First-principles data

NaHf2VF11 (C2/m) | r2SCAN meta-GGA | unit-cell parameter a 9.147 Å | b-axis lattice constant 6.744 Å | length of lattice vector c 7.749 Å
MnAgIn2Se2S2 (Fmm2) | v2-sregTM | net magnetization 0.55 μB per atom
TaS5 (P21/m), sheet, 1 layer | mBEEF | calculated bandgap 0.00 eV
MnPdO4 (C2/m), sheet, 2 layers | r2SCAN+rVV10 (remark: not the ground state) | energy of cleavage 0.40 J/m²
MgCoGa2, (010) film, about 7 Å thick (on the ordered crystal's own axes) | DFT (PBEsol) | unit-cell parameter a 5.093 Å | b-axis lattice constant 7.950 Å | avg. NN distance rNN 2.416 Å | thickness between the outermost atoms 6.829 Å
ordered Cd0.6Zn0.4Se0.2Te0.8 (F222), P atom occupying a Te lattice site (next to 2 Cd and 2 Zn), 1 in 12 | HSE06 hybrid DFT | calculated width of the largest electronic gap close to EF 1.513 eV | calculated HOMO-LUMO gap 0.000 eV
kesterite CZTSe (I-4), Na atom occupying a Sn lattice site, 1 in 4 | HSE06 hybrid DFT | calculated width of the largest electronic gap close to EF 0.502 eV | calculated HOMO-LUMO gap 0.000 eV; vs measured: undoped Cu2ZnSnSe4 (I-4): band gap 1.05 eV (single crystal, electrolyte electroreflectance)
ordered Sr0.5Ca1.5YO3 (Cm) | r2SCAN meta-GGA | formation enthalpy -3.09 eV atom⁻¹
Ta3Cu2AuZn6 (Cmmm) | r2SCAN meta-GGA | electronic density of states near the Fermi level (within about 0.4 eV) 0.343 states/eV per atom | Voigt–Reuss–Hill shear modulus 63.11 GPa | E_Hill 166.3 GPa | TaCuZn2–TaAuZn2 mixing energy (P4/mmm endmembers as reference) 0.621 meV/atom | Poisson's ratio νH in the Hill approximation 0.317 | aggregate compressional wave velocity VP 4.458 km/s
LaCu2SnSb(110) surface (P4/nmm), 6.6 Å film | BEEF-vdW (remark: doubtful: it includes the strain energy of another functional's geometry) | specific surface energy 0.82 J/m²
WFe2Al(110) surface (P4/mmm), 12.1 Å film | optB86b-vdW | calculated bandgap 0.00 eV
In2MnZr2S6 (C2/m), (010) surface, 5.4 Å film | PBEsol+DMFT (remark: not the ground state) | calculated bandgap 0.00 eV